Within DFT (r2SCAN), an extra Rh atom in amorphous GeSe2 (charge 0, mean over cells' lowest sites) (remark: this method missed its lab check; a learned potential made the glass; the guest binds to a flaw of the glass in some cells; an electronic state is unsure) is found to have a nearest-neighbor distance of Rh of 2.40 Å.
The band of the in-plane vibration of H bonded to three Ru (the lower in wavenumber of 2 such; one mode per cell) at the reacting site after the step BH3 → BH2* + H* on bare (0001)-oriented Ru (1.0 nm² supercell) was studied in rev-vdW-DF2 (remark: not checked against measurements; the product may have lower forms), where its IR intensity per cell with the field normal to the surface equals 0.0 km/mol.
H_i in a-In-Ga-Zn-O (In:Ga:Zn = 5:1:3) (168-atom supercell, sample 5, EF at the CBM, referenced to ½H2) was studied in HSE06 (relaxed in HSE06) (remark: a learned potential made the glass; not checked against measurements; includes a lasting rearrangement of the glass), where its most-stable-site formation energy (charge -1, OH plus two adjacent trapped electrons) equals 0.32 eV.
Substitutional C on the N site neighboring substitutional Si on the B site in h-boron nitride (at the measured lattice, charge +1, spin 1/2, about Cs symmetry, nucleus: Si with 3 N at 1.67 to 1.94 Å and 1 C at 1.74 Å, part of the defect, 1.74 Å from the atom with the most spin) was studied in PBEsol on HSE06 geometries (remark: the isotropic part lacks core polarization), where its ²⁹Si Fermi contact term equals 29.6 MHz and its axial spin-dipolar term b of the ²⁹Si A-tensor (A∥ = a_iso + 2b) equals -3.83 MHz.
La impurity at the Sigma 3 (111) symmetric tilt boundary about [1-10] in bcc Mo (solute coverage of one atom per 0.69 nm²) was studied in RPBE (remark: only its sign in r2SCAN was checked against measurements), where its Rice-Wang embrittlement energy per solute atom, signed negative for embrittlers and positive for cohesion enhancers, solute at its lowest-energy site on either fracture surface equals -3.14 eV.
Within transition-state theory on RPBE with r2SCAN+rVV10's prefactor, W/Cu(110) (single adatom, 3% biaxial compression) (remark: not checked against measurements; the adatom is metastable, as it's lower once it enters or rearranges the surface; the adatom is partly embedded, or the surface buckles under it; the prefactor is assumed, and may be tenfold off) is found to have a per-path rate constant for hopping in the lowest-barrier direction at 25 °C of 130000 s⁻¹, a per-path rate constant for hopping in the lowest-barrier direction at 100 °C of 4.5e+06 s⁻¹, a per-path rate constant for hopping in the lowest-barrier direction at 250 °C of 2.6e+08 s⁻¹ and a per-path rate constant for hopping in the lowest-barrier direction at 400 °C of 2.5e+09 s⁻¹.
the aqueous equilibrium [Ce(C6H5O7)(H2O)5]⁺ ⇌ [Ce(C6H5O7)(OH)(H2O)4] + H⁺ (ligand, in any protonation state: citrate) was studied in PBE0-D3(BJ)/SMD//B3LYP-D4 with no outer waters and a literature proton hydration energy (remark: the same calculation in ωB97M-V/SMD missed its lab check; the method's mean absolute error on like measurements is 4.1 log units), where its acid dissociation constant (pKa) at 25 °C equals 4.0.
Vacancy-mediated Re diffusion in Ti2AlN (P63/mmc) (replacing aluminum, with an aluminum-site vacancy as its partner) was studied in PBEsol on r2SCAN geometries (remark: the same calculation in r2SCAN missed its lab check), where its extrinsic diffusion activation energy (fixed vacancy concentration) equals 1.07 eV.
Within PBEsol on HSE06 geometries, Ca on Al's site next to Mg on Al's site in alpha-Al2O3 (R-3c) (charge -1, spin 1/2, about C1 symmetry, nucleus: O with 3 Al at 1.85 to 1.97 Å and 1 Mg at 2.21 Å, 2.16 Å from the atom with the most spin) is found to have a Fermi contact hyperfine coupling a_iso of ¹⁷O of -41.1 MHz, an anisotropic part b of the ¹⁷O hyperfine interaction (A∥ = a_iso + 2b) of -61.1 MHz, an oxygen-17 quadrupole coupling constant (QCC) of -5.45 MHz and an integrated spin magnetization in the atom's Voronoi volume of 0.381 electrons.
The band of the antisymmetric N-H stretch of NH2 bonded to Si (2 modes per cell) at the reacting site after the step N-H* + HfCl4 → N-HfCl3* + HCl on β-Si3N4(10-10) with surface densities of 4.5 nm⁻² for NH2 and 4.5 nm⁻² for NH (1.3 nm² supercell) was studied in r2SCAN+rVV10 (remark: the product may have lower forms), where its average length of the bonds undergoing the stretching vibration equals 1.010 Å and its Cartesian interatomic force constant along the bond equals 42.2 eV/Å².
Within r2SCAN+rVV10, a gain peak (mostly the antisymmetric deformation of CH3 bonded to O) in the infrared difference spectrum (after less before, reacting groups only, field normal to the surface, 20 cm-1 line width) of the step O-H* + O-Hf(OMe)3* → (O)2Hf(OMe)2* + MeOH (earlier: Hf(OMe)4 monomer binds at O-H and loses OMe as MeOH) on amorphous SiO2 surface model (OH coverage = 4.1 nm⁻²) (1.5 nm² supercell) (remark: not checked against measurements; one small patch, and a learned potential made the glass; the product may have lower forms) is found to have an IR intensity gained per cell (single-line equivalent at equal height) of 4.4 km/mol.
Within DFT (r2SCAN), Na on Ti's site in amorphous Ru50Ti50 (mean over sites) (remark: not checked against measurements; a learned potential made the glass; other atoms move most in some hops; some hops don't start from their lowest state; only 1 site gave a value; sites were chosen for an easy hop of the host's atom) is found to have a migration barrier into a neighboring Ti vacancy of 0.05 eV.
Within LAK on r2SCAN geometries, GaSb (F-43m) with a substitutional oxygen concentration of 1.1×10²¹ cm⁻³ (6.25% of the antimony sublattice) (dopants neutral and periodically arranged, cell fixed at undoped r2SCAN+rVV10, Wyckoff site symmetry 3m, no SOC) (remark: not checked against measurements; another form is close in energy, and other methods may prefer it; its carriers are neither clearly free nor bound) is found to have a VBM shift upon doping, with host-core alignment of -0.196 eV, a fraction of spectral weight preserved at the valence band edge of 75 % and an oxygen character of the valence band edge of 1.7 %.
Within DFT (r2SCAN), Nb hopping between interstitial positions in hafnium diboride (HfB2) (P6/mmm) is found to have a Bader charge on Nb at the saddle point of 0.40 e, a transition-state niobium magnetic moment of 0 μB, a relaxation volume ΔV_rel at the transition state of 29.0 Å^3, a minimum Nb-B distance at the transition state of 1.99 Å and a minimum Nb-Hf distance at the transition state of 2.07 Å.
Within optB88-vdW//rev-vdW-DF2, CoCl2* + SiH3* → CoCl* + SiH3Cl* on CoSi2(110) (Co/Si termination) (remark: this method puts whole depositions too far uphill) is found to have a reaction energy for separately adsorbed reactants and products of 0.13 eV.
Within optB88-vdW//rev-vdW-DF2, the reaction Rh(C2H4)2(acac)* → Rh(CH3C(O)CHC(CH2)O)(C2H4)2* + H* on Rh(111) precovered with 7.6 CO per nm² (1.57 nm² cell, acac: acetylacetonate) (remark: the same calculation in rev-vdW-DF2 missed its lab check on clean surfaces' barriers; any barrier to entering the layer is left out) is found to have an ETS relative to the gas-phase reactant of -1.15 eV.